| Crystal | Space group | System | Method | Remark | Result |
|---|---|---|---|---|---|
| C | Fd-3m | S_{C} center, charge +1, spin 1/2, about C3v symmetry, nucleus: C with 3 C at 1.52 to 1.53 Å and 1 S at 1.82 Å, 1.82 Å from the atom with the most spin | r2SCAN on HSE06 geometries | in a test radical the isotropic part was over 25% off the all-electron value | carbon-13 contact hyperfine coupling 195 MHz; ¹³C anisotropic hyperfine parameter b (A∥ = a + 2b) 16.4 MHz |
| 3C-SiC | F-43m | Ir_{Si} center, 3C polytype, charge 0, spin 1/2, about Cs symmetry, nucleus: C with 4 Si at 1.88 to 1.89 Å, 4.77 Å from the atom with the most spin, mean of 2 alike, the highest in isotropic coupling's size of 4 such | HSE06 | probably depends on the cell's size | carbon-13 contact hyperfine coupling 15.5 MHz; ¹³C anisotropic hyperfine parameter b (A∥ = a + 2b) 0.88 MHz; Voronoi atomic spin population ρ 0.010 electrons; s-orbital spin population in the atom's PAW sphere 0.002 electrons; p contribution to the site's PAW-sphere spin magnetisation 0.004 electrons |